According to PBEsol ΔSCF on r2SCAN geometries, the fluorine–vacancy complex (FO–VO) in zircon (ZrSiO4) (charge +3, atom: Zr with 7 O at 2.10 to 2.29 Å and 1 F at 2.22 Å, 2.2 Å from the defect) (remark: such values missed their lab check, which had only other elements) has a ΔBE(Zr 3d) vs. defect-free bulk of 0.87 eV.
At the r2SCAN ΔSCF level, the titanium–oxygen complex (Ti_Zr–O_i) in baddeleyite (ZrO2) (charge -2, atom: Zr with 8 O at 2.07 to 2.40 Å, 2.1 Å from the defect) (remark: such values missed their lab check, which had only other elements) shows a ΔBE(Zr 3d) vs. defect-free bulk of -0.58 eV, an initial-state term of ΔEB(Zr 3d) (defective minus perfect crystal) of -0.48 eV and a final-state contribution to the Zr 3d core-level shift relative to the perfect crystal of -0.10 eV.
According to PBEsol ΔSCF on HSE06 geometries, a Zr atom (bonded to 1 H at 1.94 Å and 6 O at 2.13 to 2.67 Å; bonded to the added H; 5.5 Å into the amorphous Hf0.5Zr0.5O2 from the interface) at interstitial H (charge -2; spin moment 1 μB; 4.5 Å into the amorphous Hf0.5Zr0.5O2 from the interface) in a stack of a-Hf0.5Zr0.5O2/a-SiO2 stack (remark: atoms' shifts narrowly missed their lab check; one small model of the interface; the mean of any spin-split line; includes a wider rearrangement of the stack) has a Zr 3d core-level shift with respect to the mean binding energy in the interior of a-Hf0.5Zr0.5O2 without the defect of -1.10 eV.
According to PBEsol ΔSCF on r2SCAN geometries, the zirconium–hydrogen complex (Zr_Al–H_i) in wurtzite AlN (charge 0, atom: Zr with 1 H at 1.86 Å and 5 N at 2.05 to 2.92 Å, part of the defect) (remark: such values missed their lab check, which had only other elements) has a Zr 3d core-level binding energy shift relative to substitutional Zr on the Al site in charge state +1 of -0.85 eV.
At the HSE06 ΔSCF level, a Zr atom (bonded to 6 O at 2.04 to 2.16 Å; 2.4 Å from the defect's centre; 2.8 Å into the amorphous ZrO2 from the interface) at an O vacancy (charge +2; 1.9 Å into the amorphous ZrO2 from the interface) in a stack of a-ZrO2/a-Al2O3 stack (remark: atoms' shifts narrowly missed their lab check; one small model of the interface; includes a wider rearrangement of the stack; atoms move off their sites; the defect has rebonded away from its first site) shows a Zr 3d core-level shift (CLS) referenced to the same atom in the defect-free cell of 0.48 eV.